Relaxed structures from a DFT study of Zr substituting for Hf at the (011) twin boundary in monoclinic HfO2

They can include metastable forms and reference structures, such as a clean host or a free molecule. Learned potentials proposed many of the starting structures, and made any amorphous part.

A periodic cell (Hf107O216Zr), relaxed in r2SCAN:
324
Lattice="9.3556 -7.3571 0 5.9847 7.3571 0 -0.0218 0.1695 32.8333" pbc="T T T"
O 9.64 -6.738 0.229
O 5.397 0.619 0.229
O 10.511 0.619 0.229
O 5.944 -1.962 1.116
O 11.057 -1.962 1.116
O 6.815 5.395 1.116
O 3.025 0.942 1.433
O 8.139 0.942 1.433
O 13.252 0.942 1.433
Hf 9.011 -5.008 1.477
O 8.321 -2.9 1.456
Hf 4.769 2.349 1.477
Hf 9.883 2.349 1.477
O 4.079 4.458 1.456
O 9.193 4.458 1.456
Hf 4.32 -0.873 1.66
Hf 9.434 -0.873 1.66
Hf 14.547 -0.873 1.66
O 10.743 -4.429 2.318
O 6.501 2.928 2.318
O 11.615 2.928 2.318
O 9.547 -6.736 2.695
O 5.305 0.621 2.695
O 10.419 0.621 2.695
Hf 6.776 -2.791 2.969
Hf 11.889 -2.791 2.969
Hf 7.647 4.566 2.969
O 2.701 -0.866 3.206
O 7.815 -0.866 3.205
O 12.928 -0.866 3.206
O 7.912 -4.649 3.37
Hf 2.058 1.167 3.357
Hf 7.172 1.167 3.357
Hf 12.285 1.167 3.357
O 3.67 2.708 3.37
O 8.783 2.708 3.37
O 4.999 -1.907 3.476
O 10.113 -1.906 3.476
O 5.871 5.451 3.476
O 10.34 -5.427 4.92
O 6.098 1.931 4.92
O 11.211 1.931 4.92
O 7.409 -2.732 4.999
O 12.522 -2.733 4.999
O 8.28 4.624 4.999
Hf 3.897 -1.239 5.065
Hf 9.011 -1.239 5.065
Hf 14.124 -1.239 5.065
O 3.231 0.798 5.157
O 8.345 0.798 5.156
O 13.458 0.798 5.157
Hf 8.551 -4.6 5.426
Hf 4.309 2.757 5.426
Hf 9.422 2.757 5.426
O 4.581 -3.005 6.04
O 9.695 -3.005 6.039
O 5.639 -0.649 5.973
O 10.752 -0.649 5.974
O 5.452 4.352 6.04
O 6.509 6.707 5.974
Hf 1.661 0.923 6.669
Hf 6.775 0.923 6.668
Hf 11.888 0.923 6.669
O 6.984 -4.493 6.919
Hf 6.347 -2.448 6.933
Hf 11.461 -2.449 6.932
O 2.743 2.863 6.919
O 7.856 2.863 6.919
Hf 7.218 4.908 6.934
O 2.801 -0.965 7.042
O 7.915 -0.963 7.043
O 13.028 -0.964 7.043
O 9.255 -5.549 7.228
O 5.014 1.808 7.227
O 10.127 1.809 7.228
O 5.209 -1.807 8.509
O 10.322 -1.808 8.509
O 6.079 5.548 8.51
O 2.307 0.963 8.693
O 7.421 0.966 8.695
O 12.533 0.965 8.694
Hf 8.115 -4.907 8.804
O 7.479 -2.862 8.818
O 12.593 -2.862 8.817
Hf 3.874 2.449 8.802
Hf 8.989 2.451 8.803
O 8.351 4.495 8.817
Hf 3.447 -0.922 9.068
Hf 8.561 -0.922 9.068
Hf 13.672 -0.923 9.068
O 9.878 -4.35 9.698
O 5.64 3.005 9.699
O 10.754 3.007 9.697
O 8.823 -6.708 9.764
O 4.583 0.651 9.766
O 9.697 0.651 9.763
Hf 5.914 -2.756 10.311
Hf 11.026 -2.756 10.309
Hf 6.785 4.601 10.311
O 1.877 -0.8 10.577
O 6.992 -0.797 10.58
O 12.106 -0.795 10.58
O 7.055 -4.623 10.738
Hf 1.208 1.238 10.671
Hf 6.329 1.238 10.668
Hf 11.438 1.241 10.672
O 2.806 2.732 10.727
O 7.927 2.734 10.738
O 4.125 -1.929 10.818
O 9.238 -1.928 10.817
O 4.994 5.424 10.82
O 9.466 -5.445 12.261
O 5.234 1.907 12.266
O 10.337 1.908 12.262
O 6.553 -2.705 12.368
O 11.663 -2.697 12.366
Hf 3.051 -1.168 12.38
Hf 8.165 -1.165 12.381
Hf 13.28 -1.16 12.382
O 7.424 4.651 12.368
O 2.399 0.858 12.527
O 7.525 0.866 12.532
O 12.635 0.869 12.532
Hf 7.689 -4.563 12.768
Zr 3.452 2.796 12.764
Hf 8.561 2.792 12.769
O 4.916 -0.618 13.045
O 10.03 -0.617 13.045
O 5.792 6.742 13.04
O 8.836 -2.925 13.421
O 4.594 4.445 13.433
O 9.707 4.43 13.42
Hf 0.79 0.876 14.078
Hf 5.906 0.873 14.083
Hf 11.017 0.876 14.079
O 6.144 -4.455 14.283
O 11.253 -4.458 14.291
Hf 5.454 -2.348 14.262
Hf 10.567 -2.345 14.263
O 2.087 -0.939 14.307
O 7.199 -0.941 14.306
O 12.31 -0.936 14.306
O 7.017 2.903 14.284
Hf 6.331 5.013 14.263
O 8.52 -5.393 14.621
O 4.289 1.964 14.636
O 9.393 1.964 14.623
O 4.828 -0.62 15.512
O 9.939 -0.617 15.511
O 5.698 6.741 15.508
Hf 7.395 -4.613 16.06
O 6.59 -2.693 16.066
O 11.704 -2.69 16.066
Hf 2.952 -1.051 16.132
Hf 8.064 -1.052 16.13
Hf 13.178 -1.052 16.129
Hf 3.153 2.745 16.063
Hf 8.268 2.746 16.061
O 7.461 4.666 16.068
O 1.945 0.947 16.161
O 7.057 0.948 16.158
O 12.169 0.949 16.159
O 3.97 -2.919 16.292
O 9.085 -2.917 16.292
O 4.841 4.441 16.299
O 8.535 -5.425 17.536
O 4.292 1.933 17.54
O 9.407 1.932 17.537
Hf 5.363 -2.548 17.813
Hf 10.477 -2.547 17.813
Hf 6.235 4.809 17.816
O 6.141 -4.513 17.95
O 1.789 -1.038 17.896
O 6.902 -1.038 17.895
O 12.017 -1.038 17.894
O 7.013 2.843 17.95
O 11.255 -4.512 17.951
Hf 0.81 0.864 18.053
Hf 5.923 0.865 18.053
Hf 11.037 0.864 18.053
O 4.411 -0.719 18.269
O 9.525 -0.718 18.27
O 14.639 -0.718 18.27
O 8.906 -3.101 19.047
O 9.777 4.256 19.047
O 4.665 4.256 19.051
Hf 7.689 -4.668 19.403
Hf 3.447 2.689 19.405
Hf 8.56 2.688 19.404
O 2.335 0.795 19.612
O 7.449 0.795 19.611
O 12.562 0.795 19.611
Hf 2.963 -1.257 19.717
Hf 8.076 -1.257 19.716
Hf 13.189 -1.257 19.717
O 6.52 -2.701 19.821
O 11.633 -2.7 19.822
O 7.391 4.656 19.822
O 9.319 -5.835 19.916
O 5.077 1.521 19.917
O 10.19 1.522 19.916
O 4.262 -1.599 21.242
O 9.375 -1.599 21.242
O 5.133 5.759 21.243
O 7.016 -4.668 21.417
O 2.773 2.689 21.418
O 7.887 2.689 21.417
Hf 1.201 1.234 21.504
Hf 6.315 1.234 21.504
Hf 11.428 1.234 21.504
O 1.877 -0.781 21.609
O 6.991 -0.781 21.609
O 12.104 -0.781 21.609
Hf 5.876 -2.739 21.827
Hf 10.989 -2.739 21.826
Hf 6.747 4.618 21.827
O 9.748 -4.288 22.227
O 5.506 3.069 22.227
O 10.619 3.069 22.227
O 8.917 -6.661 22.629
O 4.675 0.695 22.629
O 9.789 0.695 22.629
Hf 3.445 -0.851 23.067
Hf 8.558 -0.851 23.067
Hf 13.671 -0.851 23.067
O 7.449 -2.811 23.286
O 12.563 -2.811 23.286
O 8.321 4.546 23.286
Hf 8.116 -4.837 23.372
Hf 3.874 2.52 23.372
Hf 8.987 2.52 23.372
O 2.312 1.062 23.481
O 7.426 1.062 23.481
O 12.539 1.062 23.48
O 5.082 -1.956 23.65
O 10.196 -1.955 23.649
O 5.954 5.402 23.65
O 9.363 -5.23 24.924
O 5.121 2.127 24.924
O 10.234 2.127 24.924
O 2.777 -0.891 25.093
O 7.891 -0.891 25.093
O 13.004 -0.89 25.093
Hf 6.329 -2.348 25.202
Hf 11.443 -2.348 25.202
Hf 7.2 5.009 25.202
O 6.996 -4.375 25.288
O 2.754 2.982 25.288
O 7.867 2.982 25.288
Hf 1.645 1.023 25.507
Hf 6.758 1.023 25.507
Hf 11.872 1.023 25.507
O 5.528 -0.524 25.945
O 10.641 -0.524 25.945
O 6.399 6.833 25.945
O 4.697 -2.897 26.347
O 9.81 -2.897 26.347
O 5.568 4.46 26.347
Hf 8.569 -4.446 26.747
Hf 4.327 2.911 26.747
Hf 9.441 2.911 26.747
O 3.212 0.953 26.965
O 8.326 0.953 26.965
O 13.439 0.953 26.965
Hf 3.888 -1.063 27.07
Hf 9.002 -1.063 27.07
Hf 14.115 -1.063 27.07
O 7.429 -2.518 27.157
O 12.543 -2.518 27.157
O 8.301 4.84 27.157
O 10.183 -5.586 27.331
O 5.941 1.771 27.331
O 11.055 1.771 27.331
O 5.126 -1.35 28.657
O 10.24 -1.35 28.657
O 5.997 6.007 28.658
O 7.926 -4.485 28.752
O 3.683 2.872 28.752
O 8.797 2.872 28.752
Hf 2.127 1.429 28.857
Hf 7.24 1.429 28.857
Hf 12.354 1.429 28.857
O 2.754 -0.623 28.962
O 7.868 -0.623 28.962
O 12.981 -0.623 28.962
Hf 6.756 -2.517 29.17
Hf 11.87 -2.517 29.17
Hf 7.628 4.84 29.17
O 5.539 -4.084 29.526
O 10.652 -4.084 29.526
O 6.41 3.273 29.526
O 0.678 0.89 30.304
O 5.791 0.89 30.304
O 10.905 0.89 30.304
Hf 4.28 -0.693 30.521
Hf 9.393 -0.693 30.521
Hf 14.506 -0.693 30.521
O 8.304 -2.672 30.624
O 4.062 4.685 30.624
O 9.175 4.685 30.624
O 3.3 1.209 30.679
O 8.414 1.209 30.679
O 13.527 1.209 30.679
Hf 9.081 -4.638 30.759
Hf 4.839 2.719 30.759
Hf 9.953 2.719 30.76
O 5.91 -1.761 31.037
O 11.023 -1.761 31.037
O 6.781 5.596 31.037
O 10.474 -4.268 32.281
O 6.232 3.089 32.281
O 11.345 3.089 32.281
O 3.146 -0.777 32.415
O 8.26 -0.777 32.415
O 13.373 -0.777 32.415
Hf 2.137 1.224 32.443
Hf 7.251 1.223 32.443
Hf 12.364 1.223 32.443
O 7.855 -4.493 32.506
Hf 7.049 -2.574 32.512
Hf 12.162 -2.574 32.512
O 3.612 2.864 32.506
O 8.726 2.864 32.506
Hf 7.92 4.783 32.512

A periodic cell (Hf107O216Zr), relaxed in r2SCAN:
324
Lattice="9.3556 -7.3571 0 5.9847 7.3571 0 -0.0218 0.1695 32.8333" pbc="T T T"
O 9.648 -6.714 0.229
O 5.406 0.643 0.229
O 10.519 0.643 0.229
O 5.952 -1.939 1.115
O 11.065 -1.939 1.115
O 6.823 5.418 1.115
O 3.033 0.965 1.433
O 8.147 0.965 1.433
O 13.26 0.965 1.433
Hf 9.019 -4.985 1.477
O 8.329 -2.877 1.455
Hf 4.777 2.372 1.477
Hf 9.89 2.372 1.477
O 4.087 4.481 1.455
O 9.2 4.481 1.456
Hf 4.328 -0.851 1.66
Hf 9.442 -0.851 1.66
Hf 14.555 -0.851 1.66
O 5.638 -4.407 2.317
O 10.752 -4.407 2.317
O 6.51 2.95 2.317
O 9.555 -6.714 2.695
O 5.313 0.643 2.695
O 10.427 0.643 2.696
Hf 6.784 -2.768 2.969
Hf 11.897 -2.768 2.969
Hf 7.655 4.589 2.969
O 2.709 -0.843 3.205
O 7.823 -0.843 3.205
O 12.936 -0.843 3.205
O 7.92 -4.627 3.37
Hf 2.067 1.19 3.357
Hf 7.18 1.19 3.357
Hf 12.293 1.19 3.357
O 3.678 2.731 3.37
O 8.791 2.731 3.37
O 5.008 -1.884 3.475
O 10.121 -1.884 3.475
O 5.879 5.473 3.475
O 10.349 -5.403 4.919
O 6.107 1.954 4.919
O 11.22 1.954 4.919
O 7.418 -2.71 4.998
O 12.531 -2.71 4.998
O 8.289 4.647 4.998
Hf 3.906 -1.216 5.065
Hf 9.019 -1.216 5.065
Hf 14.133 -1.216 5.065
O 3.24 0.821 5.156
O 8.353 0.821 5.156
O 13.466 0.821 5.156
Hf 8.559 -4.577 5.426
Hf 4.317 2.78 5.426
Hf 9.43 2.78 5.426
O 4.59 -2.982 6.039
O 9.704 -2.982 6.039
O 5.647 -0.626 5.973
O 10.761 -0.626 5.973
O 5.461 4.375 6.039
O 6.519 6.731 5.973
Hf 1.67 0.946 6.668
Hf 6.784 0.946 6.668
Hf 11.897 0.946 6.668
O 6.994 -4.471 6.918
Hf 6.356 -2.426 6.933
Hf 11.47 -2.426 6.932
O 2.751 2.886 6.918
O 7.865 2.887 6.919
Hf 7.228 4.931 6.932
O 2.81 -0.941 7.042
O 7.923 -0.941 7.042
O 13.037 -0.941 7.042
O 9.265 -5.525 7.227
O 5.022 1.832 7.227
O 10.136 1.832 7.227
O 5.218 -1.785 8.508
O 10.331 -1.785 8.508
O 6.089 5.572 8.508
O 2.317 0.988 8.694
O 7.43 0.988 8.694
O 12.544 0.988 8.694
Hf 8.126 -4.884 8.803
O 7.489 -2.839 8.817
O 12.602 -2.839 8.817
Hf 3.884 2.473 8.803
Hf 8.997 2.473 8.803
O 8.36 4.518 8.817
Hf 3.456 -0.899 9.067
Hf 8.57 -0.899 9.067
Hf 13.683 -0.899 9.067
O 9.892 -4.328 9.697
O 5.65 3.029 9.697
O 10.764 3.029 9.697
O 8.835 -6.684 9.762
O 4.593 0.673 9.762
O 9.706 0.673 9.762
Hf 5.923 -2.733 10.31
Hf 11.036 -2.733 10.31
Hf 6.794 4.624 10.31
O 1.887 -0.774 10.58
O 7.001 -0.774 10.58
O 12.114 -0.774 10.58
O 7.065 -4.601 10.737
Hf 1.221 1.263 10.671
Hf 6.335 1.263 10.671
Hf 11.448 1.263 10.671
O 2.822 2.757 10.737
O 7.936 2.757 10.737
O 4.134 -1.906 10.816
O 9.247 -1.906 10.816
O 5.005 5.451 10.817
O 9.474 -5.427 12.261
O 5.232 1.93 12.26
O 10.345 1.93 12.261
O 6.562 -2.684 12.366
O 11.676 -2.683 12.366
Hf 3.06 -1.143 12.379
Hf 8.173 -1.143 12.379
Hf 13.287 -1.143 12.379
O 7.433 4.673 12.366
O 2.417 0.89 12.53
O 7.531 0.89 12.53
O 12.644 0.89 12.531
Hf 7.698 -4.542 12.768
Hf 3.456 2.815 12.766
Hf 8.569 2.815 12.767
O 4.927 -0.597 13.041
O 10.04 -0.597 13.041
O 5.798 6.76 13.042
O 8.845 -2.904 13.418
O 4.602 4.453 13.418
O 9.716 4.453 13.418
Hf 0.798 0.897 14.076
Hf 5.911 0.897 14.076
Hf 11.025 0.897 14.076
O 6.153 -4.433 14.28
O 11.265 -4.433 14.28
Hf 5.463 -2.325 14.26
Hf 10.576 -2.325 14.26
O 2.094 -0.917 14.303
O 7.207 -0.918 14.303
O 12.321 -0.917 14.304
O 7.023 2.923 14.281
Hf 6.334 5.032 14.26
O 8.531 -5.371 14.621
O 4.287 1.986 14.618
O 9.402 1.987 14.62
O 4.837 -0.593 15.508
O 9.949 -0.594 15.508
O 5.708 6.763 15.508
Hf 7.403 -4.59 16.058
O 6.6 -2.67 16.064
O 11.714 -2.669 16.064
Hf 2.962 -1.028 16.126
Hf 8.073 -1.029 16.126
Hf 13.187 -1.029 16.127
Hf 3.16 2.766 16.056
Hf 8.275 2.766 16.058
O 7.473 4.687 16.062
O 1.951 0.97 16.154
O 7.067 0.97 16.155
O 12.178 0.971 16.155
O 3.982 -2.894 16.288
O 9.094 -2.894 16.288
O 4.853 4.465 16.288
O 8.542 -5.4 17.535
O 4.309 1.954 17.522
O 9.415 1.956 17.534
Hf 5.371 -2.525 17.811
Hf 10.484 -2.524 17.809
Hf 6.247 4.836 17.806
O 6.148 -4.49 17.948
O 11.258 -4.491 17.941
O 1.798 -1.016 17.889
O 6.911 -1.016 17.892
O 12.025 -1.014 17.891
O 7.02 2.868 17.947
Hf 5.932 0.884 18.048
Hf 0.816 0.886 18.051
Hf 11.044 0.888 18.05
O 4.417 -0.697 18.264
O 9.533 -0.695 18.267
O 14.647 -0.693 18.266
O 8.915 -3.078 19.044
O 4.677 4.286 19.042
O 9.785 4.278 19.044
Hf 7.695 -4.643 19.402
Zr 3.458 2.717 19.406
Hf 8.567 2.711 19.401
O 2.331 0.809 19.613
O 7.461 0.818 19.609
O 12.569 0.819 19.609
Hf 2.969 -1.236 19.715
Hf 8.084 -1.234 19.714
Hf 13.197 -1.229 19.715
O 6.528 -2.678 19.82
O 11.639 -2.669 19.822
O 7.398 4.68 19.819
O 9.323 -5.811 19.915
O 5.088 1.528 19.911
O 10.198 1.546 19.914
O 4.268 -1.577 21.241
O 9.381 -1.576 21.242
O 5.139 5.781 21.24
O 7.02 -4.645 21.416
O 2.769 2.71 21.428
O 7.892 2.713 21.416
Hf 1.203 1.254 21.504
Hf 6.324 1.255 21.504
Hf 11.434 1.257 21.503
O 1.883 -0.761 21.611
O 6.997 -0.759 21.608
O 12.111 -0.757 21.609
Hf 5.882 -2.717 21.825
Hf 10.994 -2.717 21.828
Hf 6.753 4.64 21.825
O 9.748 -4.265 22.224
O 5.507 3.091 22.217
O 10.625 3.092 22.226
O 8.922 -6.64 22.63
O 4.681 0.718 22.628
O 9.794 0.718 22.627
Hf 3.45 -0.829 23.066
Hf 8.564 -0.829 23.066
Hf 13.676 -0.83 23.067
O 7.455 -2.788 23.286
O 12.569 -2.788 23.286
O 8.326 4.568 23.286
Hf 8.12 -4.815 23.372
Hf 3.879 2.541 23.372
Hf 8.994 2.543 23.371
O 2.319 1.082 23.482
O 7.431 1.085 23.479
O 12.544 1.085 23.48
O 5.088 -1.933 23.648
O 10.202 -1.933 23.649
O 5.958 5.421 23.648
O 9.369 -5.207 24.924
O 10.24 2.149 24.924
O 5.128 2.151 24.923
O 2.783 -0.87 25.093
O 7.897 -0.867 25.093
O 13.01 -0.868 25.093
Hf 6.335 -2.325 25.201
Hf 11.449 -2.326 25.202
Hf 7.207 5.031 25.201
O 7.002 -4.352 25.288
O 2.76 3.005 25.287
O 7.874 3.004 25.288
Hf 1.651 1.045 25.506
Hf 6.765 1.045 25.506
Hf 11.878 1.045 25.506
O 5.534 -0.501 25.943
O 10.648 -0.501 25.944
O 6.405 6.855 25.943
O 4.704 -2.875 26.346
O 9.817 -2.875 26.346
O 5.575 4.482 26.347
Hf 8.576 -4.424 26.746
Hf 4.334 2.933 26.746
Hf 9.447 2.933 26.747
O 3.219 0.975 26.963
O 8.332 0.975 26.964
O 13.446 0.975 26.964
Hf 3.895 -1.04 27.069
Hf 9.008 -1.04 27.069
Hf 14.122 -1.04 27.069
O 7.436 -2.495 27.156
O 12.549 -2.495 27.156
O 8.307 4.862 27.156
O 10.189 -5.564 27.331
O 5.947 1.793 27.331
O 11.061 1.793 27.331
O 5.133 -1.328 28.657
O 10.247 -1.327 28.657
O 6.005 6.03 28.657
O 7.932 -4.462 28.752
O 3.69 2.895 28.751
O 8.804 2.895 28.752
Hf 2.134 1.451 28.856
Hf 7.247 1.451 28.856
Hf 12.361 1.451 28.856
O 2.761 -0.601 28.962
O 7.875 -0.601 28.962
O 12.988 -0.601 28.962
Hf 6.764 -2.494 29.169
Hf 11.877 -2.494 29.169
Hf 7.635 4.863 29.169
O 5.546 -4.061 29.524
O 10.659 -4.061 29.524
O 6.417 3.296 29.524
O 0.685 0.913 30.303
O 5.798 0.913 30.303
O 10.912 0.913 30.303
Hf 4.287 -0.67 30.52
Hf 9.4 -0.67 30.52
Hf 14.514 -0.67 30.52
O 8.311 -2.65 30.623
O 4.069 4.707 30.623
O 9.182 4.708 30.623
O 3.308 1.232 30.678
O 8.421 1.232 30.678
O 13.535 1.232 30.678
Hf 9.089 -4.615 30.759
Hf 4.847 2.742 30.759
Hf 9.96 2.742 30.759
O 5.917 -1.738 31.036
O 11.031 -1.738 31.036
O 6.788 5.619 31.036
O 10.484 -4.244 32.278
O 6.242 3.113 32.278
O 11.356 3.113 32.278
O 3.154 -0.754 32.414
O 8.267 -0.754 32.414
O 13.381 -0.754 32.414
Hf 2.146 1.246 32.443
Hf 7.259 1.246 32.443
Hf 12.373 1.246 32.443
O 7.864 -4.471 32.506
Hf 7.056 -2.552 32.511
Hf 12.17 -2.552 32.512
O 3.622 2.886 32.506
O 8.735 2.886 32.506
Hf 7.928 4.805 32.512
